Simulation summary

r²SCAN+rVV10 gives Bi2LaBaSe6 (space group P21/c, #14) a hole mass along an axis tilted 19° from [10−1] of 0.26 m_e, an effective hole mass along a direction tilted 33° from the normal to the b–c plane of 2.0 m_e and a hole effective mass along the b axis of 8.1 m_e.
r²SCAN+rVV10 gives La5Al2Te2 (space group Cmce) a density of states at the Fermi level with spin-orbit coupling of 0.67 per eV per atom.
DFT (r2SCAN) gives Au4Ag2Mg2Ba3 (space group P-3m1, #164) a σ_abs/V for a small spherical nanoparticle in water at λ = 400–700 nm of 34 μm²/μm³ and a σ_abs/V for a small spherical nanoparticle in water at λ = 700–1350 nm of 6.3 μm²/μm³.
DFT (r2SCAN) gives InRhRu2Sc4 (space group R-3m, #166) an interband part of Im ε(ω) at a photon energy of 0.5 eV of 48, an interband part of Im ε(ω) at a photon energy of 0.75 eV of 68, an interband part of Im ε(ω) at a photon energy of 1 eV of 53, an interband part of Im ε(ω) at a photon energy of 1.25 eV of 27, an interband part of Im ε(ω) at a photon energy of 1.5 eV of 19 and an interband part of Im ε(ω) at a photon energy of 2 eV of 13.
r²SCAN+rVV10 predicts that Rb3Sb2Br9 (space group P21/c, #14) has a me* at 19° from the (100) plane normal of 0.66 m_e, an electron effective mass along a direction 19° from [001] of 0.90 m_e and a b-axis electron effective mass of 1.1 m_e.
DFT (r2SCAN) predicts that CuBiO3 (space group Pnma, #62) has a C11 of 66.7 GPa, a C12 of 33.0 GPa, a C13 of 31.8 GPa, a C22 of 103 GPa, a C23 of 30.8 GPa and a C33 of 53.0 GPa.
DFT (r2SCAN) predicts that Bi2CaO4 (space group Pnma, #62) has an average volume per atom of 16.0 A^3/atom.
r²SCAN+U+rVV10 gives CrRhBr6 (space group C2) an in-plane electron effective mass of 3.1 m_e, an electron effective mass mn* (density of states) of 2.1 m_e, an effective density of states for electrons at room temperature of 7.9e+19 cm⁻³, a separation between the lowest conduction band and the next one of the same spin of 0.02 eV, an exchange splitting between the conduction band minima of the two spin channels of 0.16 eV and a hole effective mass of 3.1 m_e.
r²SCAN+rVV10 gives SrSiAs2 (space group I-42d, #122) an E_form of -0.76 eV/atom.
DFT (r2SCAN) predicts that Au3Pd2Sr3 (space group Cmcm, #63) has an average volume per atom of 25.9 A^3/atom.
DFT (r2SCAN) predicts that TlGaCr2O8 (space group P-3m1) has a mean Tl Bader volume of 27.2 Å^3, a mean Ga Bader volume of 6.7 Å^3, a mean Cr Bader volume of 7.3 Å^3 and a mean O Bader volume of 16.3 Å^3.
r²SCAN+U predicts that Ba2MgFe2B2P4O18 (space group P1) has a mean Bader charge on barium atoms of 1.70 e, a mean Bader charge on magnesium atoms of 1.76 e, a mean Bader charge on iron atoms of 1.54 e, a mean Bader charge on boron atoms of 2.43 e, a mean Bader charge on phosphorus atoms of 3.87 e and a mean Bader charge on oxygen atoms of -1.59 e.
r²SCAN+rVV10 shifted to the HSE06 gap predicts that CrO3 (space group Amm2, #38) has a direct-transition absorption onset at α = 1 × 10⁴ cm⁻¹ of 3.47 eV, a calculated offset of the absorption onset above the band gap of 0.65 eV, a direct-transition absorption onset at α = 10 × 10⁴ cm⁻¹ of 3.65 eV, a direct-transition absorption coefficient α(589 nm) of 0.00 per μm and an ideal solar cell efficiency for a 0.5 μm thick absorber with direct absorption only of 1.1 %.
DFT (r2SCAN) gives Li2BeSiS4 (space group I-4) a bulk modulus divided by modulus of rigidity of 1.90, a speed of longitudinal sound waves of 6.64 km s⁻¹, a transverse sound velocity of 3.70 km s⁻¹, a Debye sound velocity vD of 4.12 km s⁻¹, a θD of 469 K and a glass limit of κ_lat of 1.1 W/(m K).
r²SCAN+rVV10 gives Ba3Sn4P6 (space group P21/m) an E_form of -0.69 eV/atom.
DFT (r2SCAN) predicts that RuScAs (space group P-62m, #189) has an average volume per atom of 16.1 A^3/atom.
DFT (r2SCAN) gives In2RhBa (space group Cmcm, #63) a mean Bader charge on barium atoms of 1.18 e, a mean Bader charge on rhodium atoms of -1.08 e and a mean Bader charge on indium atoms of -0.05 e.
DFT (r2SCAN) gives Al4IrLa (space group Cmcm, #63) a Vzz at the La nucleus of 9.92 ×10²¹ V/m², an electric field gradient asymmetry η at the lanthanum nucleus of 0.35, a La quadrupolar coupling constant CQ (absolute value) of 49.4 MHz and a highest NQR transition frequency for La of 10.5 MHz.
DFT (r2SCAN) gives Cd3RhY10 (space group P63/mmc, #194) a Vzz at the Rh nucleus of 17.9 ×10²¹ V/m², an electric field gradient asymmetry η at the rhodium nucleus of 0.00, a Vzz at the Cd nucleus of 5.61 ×10²¹ V/m² and an electric field gradient asymmetry η at the cadmium nucleus of 0.71.
DFT (r2SCAN) gives Cu2(SO4)3 (space group R-3) a conduction-band effective mass of 7.60 m_e.
DFT (r2SCAN) gives recoil-free γ-ray resonance absorption by iridium-193 in PtIr2La5 (space group Cmcm, #63) a δIS (Ir, rel. to Ir metal) of 3.68 mm/s.
DFT (r2SCAN) gives CaMg5Se6 (space group C2/m) a B0 of 63 GPa.
r²SCAN+rVV10 gives CsI4 (space group P21/c, #14) a first-order pressure coefficient of the electronic gap of -95.4 meV/GPa, a calculated slope of Eg versus the natural logarithm of volume of 1.08 eV, a calculated direct band gap deformation potential ∂Eg,dir/∂ln V of 0.73 eV and a bulk modulus of 11.3 GPa.
DFT (r2SCAN) predicts that Co2La2O3Se2 (space group I4/mmm, #139) has a first-order pressure coefficient of the electronic gap of -15.9 meV/GPa, a calculated slope of Eg versus the natural logarithm of volume of 1.30 eV, a calculated direct band gap deformation potential ∂Eg,dir/∂ln V of 1.23 eV, a logarithmic derivative of the magnetic moment with respect to volume of 0.13 and a bulk modulus of 81.9 GPa.
DFT (r2SCAN) gives ordered Hf0.25Ti0.75 (space group P63/mmc, #194) an interband part of Im ε(ω) at a photon energy of 3 eV of 15 and an interband part of Im ε(ω) at a photon energy of 5 eV of 7.9.
r²SCAN+rVV10 gives SnCa2S4 (space group Cmmm, #65) a tin 5s occupation number per atom of 1.2, a VBM-referenced center of mass of the occupied Sn 5s partial DOS of -7.27 eV, a tin 5p occupation number per atom of 2.0, a sulfur 3p occupation number per atom of 5.0 and a VBM-referenced center of mass of the occupied S 3p partial DOS of -1.53 eV.
hybrid DFT (HSE06) gives Cs6AuH2Br3 (space group C2/m) a calculated band gap of 3.60 eV.
DFT (r2SCAN) predicts that PaPd6In (space group P4/mmm) has an optical dielectric constant (real part, 633 nm) of 10 and an imaginary permittivity ε″ at 633 nm of 32.
DFT (r2SCAN) gives CoLaGe (space group P4/nmm, #129) a lanthanum 5d occupation number per atom of 2.3, an occupied La 5d band centre relative to EF of -2.07 eV, a lanthanum 4f occupation number per atom of 0.2, an occupied La 4f band centre relative to EF of -1.59 eV, a cobalt 3d occupation number per atom of 7.8 and an occupied Co 3d band centre relative to EF of -2.03 eV.
r²SCAN+rVV10 predicts that P (space group P2/m, #10) has a C44 of 7.2 GPa, a C55 of 9.7 GPa, a C66 of 54.1 GPa, a C15 of 1.2 GPa, a C25 of 3.3 GPa and a C35 of -1.1 GPa.
DFT (r2SCAN) gives V2SrO6 (space group C2/c, #15) a conduction-band effective mass of 3.40 m_e.
r²SCAN+rVV10 gives AuSb4Te7 (space group P-3m1, #164) a gold 5d occupation number per atom of 9.7, an occupied Au 5d band centre relative to EF of -4.33 eV, an antimony 5s occupation number per atom of 1.9, an occupied Sb 5s band centre relative to EF of -9.22 eV, an antimony 5p occupation number per atom of 2.8 and a tellurium 5s occupation number per atom of 1.9.